[r2SCAN] Ba3CoC4 [C2/m]: mean spins by Hirshfeld partitioning (Co) = 0.86 μB
[r2SCAN] NiVSe3 [Ama2]: mean spins by Hirshfeld partitioning (V) = 0.95 μB
[r2SCAN] ZrCoAs [Pnma] (remark: The state that began with all its spins parallel has lost its moments, and lies 2.0 meV per spin above this order in r2SCAN, which is far less than parallel spins do in the model. So its spins don't follow the model, and none of these values can be relied on): mean spins by Hirshfeld partitioning (Co) = 0.50 μB
[r2SCAN] Y12Co6Zn [Im-3]: mean spins by Hirshfeld partitioning (Co) = 0.86 μB
[r2SCAN] Sc12Co6In [Im-3]: mean spins by Hirshfeld partitioning (Co) = 0.70 μB
[r2SCAN] VMoCoPt [Pmmm]: mean spins by Hirshfeld partitioning (Co) = 1.24 μB
[r2SCAN] Sc8CoPt2 [C2/m]: mean spins by Hirshfeld partitioning (Co) = 1.08 μB
[r2SCAN] V6FeNi [Pm-3] (remark: With all its spins parallel, the crystal lies 8.9 meV per spin above this order in r2SCAN, which is far more than in the model. So its spins don't follow the model, and none of these values can be relied on): mean spins by Hirshfeld partitioning (Fe) = 1.43 μB
[r2SCAN] ScTaFeRu [P4mm]: mean spins by Hirshfeld partitioning (Fe) = 1.01 μB
[r2SCAN] La12Co6Ge [Im-3]: mean spins by Hirshfeld partitioning (Co) = 0.80 μB
[r2SCAN] NbCoCuAl [F-43m]: mean spins by Hirshfeld partitioning (Co) = 1.01 μB
[r2SCAN] CrRhO4 [Cmmm]: mean spins by Hirshfeld partitioning (Cr) = 2.08 μB
[r2SCAN] Sc2ZrFe [Imm2]: mean spins by Hirshfeld partitioning (Fe) = 1.40 μB
[r2SCAN] CrRh6Al [P4/mmm]: mean spins by Hirshfeld partitioning (Cr) = 2.42 μB
[r2SCAN] Zr2CoCu [Amm2]: mean spins by Hirshfeld partitioning (Co) = 1.05 μB
[r2SCAN] Zr2Ta3Fe [P63/mmc]: mean spins by Hirshfeld partitioning (Fe) = 1.48 μB
[r2SCAN] CrRh5Pd2 [I4/mmm]: mean spins by Hirshfeld partitioning (Cr) = 2.49 μB
[r2SCAN] CrRh2Pd [P4/mmm]: mean spins by Hirshfeld partitioning (Cr) = 2.46 μB
[r2SCAN] Zr8VSn2 [Immm]: mean spins by Hirshfeld partitioning (V) = 1.53 μB
[r2SCAN] Sc2CoP [Amm2]: mean spins by Hirshfeld partitioning (Co) = 1.14 μB
[r2SCAN] Cs2VTeSe2 [C2/m]: mean spins by Hirshfeld partitioning (V) = 0.57 μB
[r2SCAN] Sc2CoZn [Cmcm]: mean spins by Hirshfeld partitioning (Co) = 1.33 μB
[r2SCAN] Ti2Mn3Al [P63/mmc] (remark: The state that began with all its spins parallel has lost its moments, and lies 181 meV per spin above this order in r2SCAN, which is far more than parallel spins do in the model. So its spins don't follow the model, and none of these values can be relied on): mean spins by Hirshfeld partitioning (Mn) = 2.85 μB
[r2SCAN] Zr2FeRu [P4/mmm]: mean spins by Hirshfeld partitioning (Fe) = 1.53 μB